{"formula": "tetragonal Zr₂Ir", "sg": "I4/mcm, no. 140", "case": "relaxed using the r2SCAN functional", "xc": "r2SCAN + SOC + Boltzmann transport with a constant mean free path", "remark": "the same calculation in r2SCAN missed its lab check; the lattice has imaginary phonons at 295 K in one or more functionals; the mean Hall coefficient's sign depends on the scattering that is assumed", "ordinary weak-field Hall coefficient at 295 K (negative if electron-like) (field along a) [×10⁻¹⁰ m³/C]": -0.883, "ordinary weak-field Hall coefficient at 295 K (negative if electron-like) (field along c) [×10⁻¹⁰ m³/C]": -2.43, "ordinary weak-field Hall coefficient at 295 K (negative if electron-like) (averaged over directions) [×10⁻¹⁰ m³/C]": -1.40}
{"formula": "tetragonal CsRu₂As₂", "sg": "I4/mmm, no. 139", "case": "relaxed using the r2SCAN functional", "xc": "LAK + Boltzmann transport with a constant relaxation time", "remark": "the same calculation in r2SCAN missed its lab check on Hall coefficients for a constant mean free path; so anisotropic that a polycrystal's value can lie far from the mean", "ordinary weak-field Hall coefficient at 295 K (negative if electron-like) (field along a) [×10⁻¹⁰ m³/C]": 2.52, "ordinary weak-field Hall coefficient at 295 K (negative if electron-like) (field along c) [×10⁻¹⁰ m³/C]": 4.31, "ordinary weak-field Hall coefficient at 295 K (negative if electron-like) (averaged over directions) [×10⁻¹⁰ m³/C]": 3.12}
{"formula": "Mg3FeAl9Si5", "sg": "P-62m", "case": "r2SCAN structure", "xc": "PBEsol + Boltzmann transport with a constant mean free path", "remark": "the same calculation in r2SCAN missed its lab check", "ordinary weak-field Hall coefficient at 295 K (negative if electron-like) (field along a) [×10⁻¹⁰ m³/C]": 9.18, "ordinary weak-field Hall coefficient at 295 K (negative if electron-like) (field along c) [×10⁻¹⁰ m³/C]": -2.80, "ordinary weak-field Hall coefficient at 295 K (negative if electron-like) (averaged over directions) [×10⁻¹⁰ m³/C]": 5.19}
{"formula": "Ni2Ta9S6", "sg": "P-62m", "case": "r2SCAN structure", "xc": "r2SCAN + SOC + Boltzmann transport with a constant relaxation time", "remark": "the same calculation in r2SCAN missed its lab check on Hall coefficients for a constant mean free path; so anisotropic that a polycrystal's value can lie far from the mean", "ordinary weak-field Hall coefficient at 295 K (negative if electron-like) (field along a) [×10⁻¹⁰ m³/C]": -3.43, "ordinary weak-field Hall coefficient at 295 K (negative if electron-like) (field along c) [×10⁻¹⁰ m³/C]": -89.7, "ordinary weak-field Hall coefficient at 295 K (negative if electron-like) (averaged over directions) [×10⁻¹⁰ m³/C]": -32.2}